Crystal & Case & Method & Remark & Result \\
\hline
a free-standing (112) film of 4 cation layers cut from tetragonal (P42/nmc) Hf0.5Zr0.5O2 & indexed on a 3.6 × 3.6 × 5.2 Å cell, Hf and Zr in alternate planes, bare & PBEsol on r2SCAN+rVV10 geometries & not checked against measurements; the film left that phase as it relaxed, and what it became depends on the search & slab energy in excess of the bulk crystal divided by the total area of both surfaces 1.331 J/m²; E − E(bulk monoclinic P21/c) 868.3 meV per cation; absolute electrostatic potential energy difference between the vacuum regions on either side of the slab 0.00 eV \\
interstitial Cl in a non-crystalline In-Ga-Zn mixed oxide (In:Ga:Zn = 3:1:1 by moles of metal) & at a site where it rests at charge -1 as a chloride ion, with Cl bonded to In at 2.56 Å, Zn at 2.85 Å, In at 2.93 Å, Fermi level at the conduction band minimum, against ½Cl2 & DD-PBE0 & a learned potential made the glass; not checked against measurements; one site in one model; includes a lasting rearrangement of the glass & E$_{form}$, charge state -1 -0.74 eV \\